Simulation summary

Formula	Case	Method	Remark	Result
the reaction NH3* → NH2* + H* on Ru(0001)	-	harmonic transition-state theory on rev-vdW-DF2	this method missed its lab check on barriers	log10 of the forward rate constant in s⁻¹ (200 °C) 1.0; log10 of the forward rate constant in s⁻¹ (300 °C) 3.0; log10 of the forward rate constant in s⁻¹ (400 °C) 4.4; log10 of the backward rate constant in s⁻¹ (300 °C, per site at unit coverages) 1.2; log10 of the reaction probability per collision from the gas (300 °C) -2.7
H2O + GeH(OH)2(SiH3) → GeH(OH)3 + SiH4 (in water)	1 M undissociated species in pure water, implicit solvent only	r2SCAN-D4/SMD//B3LYP-D4	checked against only a few measurements	Gibbs energy of reaction at 25 °C -39.7 kJ/mol